We ran HSE06 ΔSCF on r²SCAN geometries on an O atom (of a hydroxyl; neighbours Ga at 1.83 Å (which has 4 O), In at 2.19 Å (6 O); H at 0.973 Å; 0.97 Å from the defect) at interstitial H (charge -1; as a hydroxyl; nearest metals Ga at 2.3 Å, In at 2.6 Å, In at 2.8 Å, In at 2.8 Å and Ga at 3.0 Å) in amorphous indium gallium zinc oxide with an atomic ratio of In:Ga:Zn = 3:1:2 (remark: a learned potential made the glass; it may ionize in a larger cell; metals trap two of the electrons, and in HSE06 such forms are almost never as stable as charge +1; without the cell's charged background, about 0.2 eV higher per unit of positive charge) and found that its XPS chemical shift ΔE_b of the O 1s level relative to its mean in the defect-free film is 1.53 eV. We ran LAK ΔSCF on r²SCAN geometries on an O atom (of a hydroxyl; neighbours In at 2.23 Å (which has 6 O), In at 2.38 Å (5 O), In at 2.59 Å (5 O); H at 0.986 Å; 0.99 Å from the defect) at interstitial H (charge -1; as a hydroxyl; nearest metals In at 2.5 Å, In at 2.6 Å, In at 2.8 Å, In at 2.9 Å and In at 3.0 Å) in non-crystalline In2O3 (remark: a learned potential made the glass; it may ionize in a larger cell; metals trap two of the electrons, and in HSE06 such forms are almost never as stable as charge +1; includes a lasting rearrangement of the glass; without the cell's charged background, about 0.2 eV higher per unit of positive charge) and found that its XPS chemical shift ΔE_b of the O 1s level relative to its mean in the defect-free film is 0.88 eV. When an O atom (bonded to 1 H at 0.97 Å and 3 Hf at 2.10 to 2.67 Å; bonded to the added H; 2.7 Å into the amorphous HfO2 from the interface) at interstitial H (charge +1; 1.7 Å into the amorphous HfO2 from the interface) in a stack of non-crystalline HfO2 on top of a single WSe2 monolayer is calculated with PBEsol ΔSCF on HSE06+D3(BJ) geometries (remark: atoms' shifts narrowly missed their lab check; one small model of the interface; includes a wider rearrangement of the stack), the ΔBE (O 1s, same atom, with defect minus without) is 1.88 eV, the initial-state O 1s binding energy shift relative to the same atom in the defect-free structure is 1.09 eV and the final-state (screening) contribution to the O 1s binding energy shift relative to the same atom in the defect-free structure is 0.79 eV. When a surface O atom (bonded to 3 La, and to N of the adsorbate; 0.6 Å above the adsorbate-free surface's top heavy atom) beside reacted NF3 (split into NO (with O from the slab, on La and O) and 3 × F (on La)) on clean hexagonal La2O3(0001) (adsorbed at a surface density of 0.83 × 10¹⁴ per cm²) is calculated with PBEsol ΔSCF on r²SCAN+rVV10 geometries (remark: its lab check passed, but had no case like this; the substrate's O line converged slowly; other products may be lower; a little less sure, as it converged slowly), the O 1s binding energy shift relative to the substrate peak is 3.47 eV. We ran PBEsol ΔSCF on HSE06 geometries on an O atom (bonded to 1 Si at 1.62 Å and 2 Hf at 2.21 to 2.30 Å; 2.2 Å from the defect's centre; 5.3 Å into the amorphous HfSiO4 from the interface) at an O vacancy (charge 0; 5.7 Å into the amorphous HfSiO4 from the interface) in a stack of (001)Si/HfSiO4 structure (remark: atoms' shifts narrowly missed their lab check; one small model of the interface) and found that its ΔBE (O 1s, same atom, with defect minus without) is 0.05 eV, its initial-state O 1s binding energy shift relative to the same atom in the defect-free structure is 0.21 eV and its final-state (screening) contribution to the O 1s binding energy shift relative to the same atom in the defect-free structure is -0.16 eV. When an O atom (of a hydroxyl; neighbours In at 2.14 Å (which has 5 O), In at 2.25 Å (5 O); H at 0.979 Å; 0.98 Å from the defect) at interstitial H (charge +1; as a hydroxyl; nearest metals In at 2.6 Å, In at 2.6 Å, In at 2.6 Å, Zn at 2.7 Å and Zn at 3.0 Å) in a-InGaZnO4 (cooling rate 3 K/ps) is calculated with LAK ΔSCF on r²SCAN geometries (remark: a learned potential made the glass; without the cell's charged background, about 0.2 eV higher per unit of positive charge), the XPS chemical shift ΔE_b of the O 1s level relative to its mean in the defect-free film is 1.12 eV. We ran HSE06 ΔSCF on an O atom (bonded to 1 Ga at 1.84 Å, 1 Zn at 1.96 Å and 1 In at 2.05 Å; 1.5 Å from the defect's centre; 5.9 Å into the amorphous In3GaZn2O8 from the interface) at an O vacancy (charge 0; 6.8 Å into the amorphous In3GaZn2O8 from the interface) in a stack of amorphous Al2O3 on amorphous In3GaZn2O8 (remark: atoms' shifts narrowly missed their lab check; one small model of the interface; includes a wider rearrangement of the stack; atoms move off their sites) and found that its ΔBE (O 1s, same atom, with defect minus without) is -0.55 eV. We ran r²SCAN ΔSCF on r²SCAN+rVV10 geometries on an O atom (in CH3O3S; bonded to S) of the adsorbed product of the step OH* + MeSO3H → O3SMe* + H2O on hydroxylated (001) face of anatase-phase TiO2 bearing 4.7 terminal OH groups per square nanometer (adsorbed at a surface density of 0.78 × 10¹⁴ per cm²) (remark: not checked against measurements; the real surface's full reconstruction is left out; the product may have lower forms) and found that its O 1s core-electron binding energy (CEBE) shift referenced to O attached to S in an isolated CH3SO3H molecule is -0.97 eV, its initial-state part of the O 1s shift (relative to O bonded to S in gaseous MeSO3H) is 0.43 eV and its final-state (screening) part of the O 1s shift (relative to O bonded to S in gaseous MeSO3H) is -1.40 eV. We ran LAK ΔSCF on r²SCAN geometries on an O atom (neighbours In at 2.06 Å (which has 5 O), In at 2.08 Å (5 O), In at 2.09 Å (4 O); 2.54 Å from the defect) at an O vacancy with one H 3.3 Å away (charge -1; as H on metal; the missing O was bonded to 3 In and 1 Zn; the metals nearest to the vacant site are In at 1.8 Å, In at 1.9 Å, In at 2.0 Å, In at 3.4 Å and In at 3.5 Å) in amorphous In-Zn oxide (In:Zn = 2:1) (remark: not checked against measurements; a learned potential made the glass; metals trap two of the electrons, and in HSE06 such forms are almost never as stable as charge +1; without the cell's charged background, about 0.2 eV higher per unit of positive charge) and found that its XPS chemical shift ΔE_b of the O 1s level relative to its mean in the defect-free film is -0.87 eV. We ran LAK ΔSCF on r²SCAN geometries on an O atom (neighbours Ga at 1.82 Å (which has 4 O), Ga at 1.86 Å (5 O), Ga at 2.10 Å (5 O); 2.21 Å from the defect) at an O vacancy (charge +2; the missing O was bonded to 3 Ga; nearest metals Ga at 2.0 Å, Ga at 2.0 Å, Ga at 2.3 Å, Ga at 2.8 Å and Ga at 3.0 Å) in amorphous In-Ga-O with In:Ga = 1:5 (remark: not checked against measurements; a learned potential made the glass; without the cell's charged background, about 0.2 eV higher per unit of positive charge) and found that its XPS chemical shift ΔE_b of the O 1s level relative to its mean in the defect-free film is 0.49 eV. When an O atom (bonded to C; one of 2 alike) of intact adsorbed CoCp(CO)2 on bare, unpassivated (110) GaAs (adsorbed at a surface density of 0.74 × 10¹⁴ per cm²) is calculated with PBEsol ΔSCF on r²SCAN+rVV10 geometries (remark: not checked against measurements; less sure, as electrons probably drifted into a level that the hole pulls down), the core-level O 1s binding-energy shift (relative to O bonded to C in gaseous CoCp(CO)2) is -0.47 eV. When an O atom (bonded to 2 Al at 1.70 to 1.72 Å with an angle of 119°; 2.4 Å from the defect's centre; 5.2 Å into the amorphous Al2O3 from the interface at the Ga face (0001) of Al0.25Ga0.75N) at interstitial H (charge -1; 3.4 Å into the amorphous Al2O3 from the interface at the Ga face (0001) of Al0.25Ga0.75N) in a stack of Al2O3 on Al0.25Ga0.75N(0001) is calculated with PBEsol ΔSCF on HSE06 geometries (remark: atoms' shifts narrowly missed their lab check; one small model of the interface; the glass has partly ordered), the ΔBE (O 1s, same atom, with defect minus without) is -0.32 eV, the initial-state O 1s binding energy shift relative to the same atom in the defect-free structure is -0.33 eV and the final-state (screening) contribution to the O 1s binding energy shift relative to the same atom in the defect-free structure is 0.01 eV. We ran HSE06 ΔSCF on r²SCAN geometries on an O atom (of a hydroxyl; neighbours Ga at 1.89 Å (which has 5 O), Ga at 1.89 Å (4 O); H at 1.001 Å; 1.0 Å from the defect) at interstitial H (charge -1; as a hydroxyl; nearest metals Ga at 2.4 Å, Ga at 2.5 Å, Ga at 2.5 Å, Ga at 2.6 Å and Zn at 2.6 Å) in amorphous Ga-Zn oxide (Ga:Zn = 5:1) (remark: a learned potential made the glass; metals trap two of the electrons; includes a lasting rearrangement of the glass; without the cell's charged background, about 0.2 eV higher per unit of positive charge) and found that its XPS chemical shift ΔE_b of the O 1s level relative to its mean in the defect-free film is 1.26 eV. When an O atom (of a hydroxyl; neighbours Zn at 2.12 Å (which has 4 O), In at 2.24 Å (6 O), In at 2.26 Å (5 O); H at 1.006 Å; 1.01 Å from the defect) at interstitial H (charge -1; as a hydroxyl; nearest metals Zn at 2.6 Å, Zn at 2.6 Å, In at 2.6 Å, In at 2.8 Å and In at 2.8 Å) in amorphous indium gallium zinc oxide with an atomic ratio of In:Ga:Zn = 2:1:3 is calculated with r²SCAN ΔSCF (remark: a learned potential made the glass; it may ionize in a larger cell; metals trap two of the electrons, and in HSE06 such forms are almost never as stable as charge +1; includes a lasting rearrangement of the glass; without the cell's charged background, about 0.2 eV higher per unit of positive charge), the XPS chemical shift ΔE_b of the O 1s level relative to its mean in the defect-free film is 0.66 eV. When an O atom (of a hydroxyl; neighbours Ga at 1.91 Å (which has 5 O), Zn at 2.00 Å (4 O), Zn at 2.10 Å (5 O); H at 1.102 Å; 1.1 Å from the defect) at interstitial H (charge -1; as a hydroxyl; nearest metals Ga at 2.3 Å, Zn at 2.4 Å, In at 2.7 Å, Zn at 2.8 Å and In at 2.9 Å) in amorphous indium gallium zinc oxide with an atomic ratio of In:Ga:Zn = 5:1:3 is calculated with LAK ΔSCF on r²SCAN geometries (remark: a learned potential made the glass; it may ionize in a larger cell; metals trap two of the electrons, and in HSE06 such forms are almost never as stable as charge +1; includes a lasting rearrangement of the glass; without the cell's charged background, about 0.2 eV higher per unit of positive charge), the XPS chemical shift ΔE_b of the O 1s level relative to its mean in the defect-free film is 0.75 eV. We ran HSE06 ΔSCF on an O atom (bonded to 3 Si at 1.76 to 1.83 Å; 4.3 Å from the defect's centre; 1.6 Å into the amorphous SiO2 from the interface) at an O vacancy (charge +2; 0.2 Å into the amorphous SiO2 from the interface) in a stack of SiO2/Si3N4 interface (remark: atoms' shifts narrowly missed their lab check; one small model of the interface; the defect has rebonded away from its first site) and found that its O 1s core-level shift with respect to the mean binding energy in the interior of a-SiO2 without the defect is 2.45 eV. When an O atom (neighbours Zn at 1.89 Å (which has 3 O), Zn at 1.95 Å (5 O), Zn at 1.98 Å (5 O); 3.06 Å from the defect) at interstitial H (charge -1; as H on metal; nearest metals Zn at 1.6 Å, Zn at 1.6 Å, Ga at 3.0 Å, Zn at 3.5 Å and Zn at 3.6 Å) in amorphous Ga-Zn-O with Ga:Zn = 1:2 is calculated with r²SCAN ΔSCF (remark: not checked against measurements; a learned potential made the glass; usually not the lowest form at this charge; includes a lasting rearrangement of the glass; without the cell's charged background, about 0.2 eV higher per unit of positive charge), the XPS chemical shift ΔE_b of the O 1s level relative to its mean in the defect-free film is -1.00 eV. We ran PBEsol ΔSCF on r²SCAN+rVV10 geometries on an O atom (in C2H3O2; bonded to C, and to 2 Y of the surface) of reacted acetic acid (split into C2H3O2 (on Y) and H (on O)) on surface-hydroxylated bixbyite-structured Y2O3(111) bearing 3.1 bridge-bonded OH per nm² (adsorbed at a surface density of 0.52 × 10¹⁴ per cm²) (remark: not checked against measurements; other products may be lower) and found that its O 1s binding energy shift relative to O bonded to C in gas-phase AcOH is -2.34 eV. When a random atom in amorphous indium gallium zinc oxide with an atomic ratio of In:Ga:Zn = 1:1:2 (defectless) is calculated with r²SCAN ΔSCF (remark: not checked against measurements; a learned potential made the glass), the mean O 1s binding-energy shift of the 3 sites coordinated by 1 In and 2 Zn, referenced to the mean for O in the defect-free film is -0.63 eV, the mean O 1s binding-energy shift of the 9 sites coordinated by 1 In and 3 Zn, referenced to the mean for O in the defect-free film is -0.09 eV, the average Zn 2p chemical shift from the mean zinc binding energy in the defect-free film (16 sites) is -0.04 eV, the Zn 2p core-level binding energy shift relative to the Zn average in the defect-free film (minimum over 16 sites) is -0.52 eV and the maximum ΔE_B(Zn 2p) over 16 sites, referenced to the mean for Zn in the defect-free film is 0.40 eV. We ran HSE06 ΔSCF on an O atom (bonded to 1 H at 0.98 Å and 2 Ge at 1.89 to 2.04 Å; bonded to the added H; 0.5 Å into the amorphous GeO2 from the interface) at interstitial H (charge +1; 0.1 Å into the amorphous GeO2 from the interface) in a stack of (001)Ge/GeO2 structure (remark: atoms' shifts narrowly missed their lab check; one small model of the interface) and found that its O 1s core-level shift with respect to the mean binding energy in the interior of a-GeO2 without the defect is 1.70 eV. When an O atom (bonded to H and C) of intact adsorbed EtCOOH on bare Co(0001) (coverage 1.19 per nm²) is calculated with PBEsol ΔSCF on r²SCAN+rVV10 geometries (remark: not checked against measurements), the core-level O 1s binding-energy shift (relative to O bonded to H and C in gaseous EtCOOH, after adding the adsorbate-free surface's work function) is -1.37 eV. We ran r²SCAN ΔSCF on r²SCAN+rVV10 geometries on an O atom (bonded to H and C, and to In of the surface) of intact adsorbed iPrOH on bare, unpassivated (110) InP (adsorbed at a surface density of 0.68 × 10¹⁴ per cm²) (remark: not checked against measurements) and found that its O 1s XPS chemical shift vs. O bonded to H and C in gaseous propan-2-ol is -0.66 eV, its initial-state part of the O 1s shift (relative to O bonded to H and C in gaseous iPrOH) is 1.88 eV and its final-state (screening) part of the O 1s shift (relative to O bonded to H and C in gaseous iPrOH) is -2.54 eV. We ran PBEsol ΔSCF on r²SCAN+rVV10 geometries on an O atom (bonded to H and O; accepting an H bond from O, donating an H bond to O) of intact adsorbed H2O2 on hydroxylated monoclinic HfO2(001), with 7.6 bridging OH per nm² (coverage 0.95 per nm²) (remark: not checked against measurements; less sure, as electrons probably drifted into a level that the hole pulls down) and found that its O 1s XPS chemical shift vs. O bonded to both H and O in the free H2O2 molecule is -2.56 eV. When an O atom (bonded to 3 Al at 1.73 to 1.82 Å; 2.7 Å from the defect's centre; 3.8 Å into the amorphous Al2O3 from the electrode's outer plane) at interstitial O (1.9 Å into the amorphous Al2O3 from the electrode's outer plane) in a stack of amorphous Al2O3 sandwiched between TiN(001) electrodes is calculated with PBEsol ΔSCF on r²SCAN geometries (remark: atoms' shifts narrowly missed their lab check; one small model of the interface; the stack has a lower, rebuilt form; includes a wider rearrangement of the stack; the shift's zero is unsure by a few tenths of an eV), the O 1s XPS chemical shift from the mean binding energy 3–5.5 Å from the metal electrode in defect-free amorphous Al2O3 is -0.14 eV, the initial-state term of ΔE_B(O 1s) relative to the mean E_B at 3–5.5 Å from the metal in defect-free amorphous Al2O3 is -0.23 eV and the final-state component of the O 1s CLS vs. the mean line in defect-free a-Al2O3 at 3–5.5 Å from the metal is 0.09 eV.